Calculated properties

We ran DFT (r2SCAN) on La₇Pt₅Ag (space group Cmcm, no. 63) and found that its PDOS(EF) of lanthanum 5d orbitals per eV per atom of La is 0.78, its PDOS(EF) of lanthanum 4f orbitals per eV per atom of La is 0.092, its PDOS(EF) of platinum 5d orbitals per eV per atom of Pt is 0.064 and its PDOS(EF) of silver 4d orbitals per eV per atom of Ag is 0.032.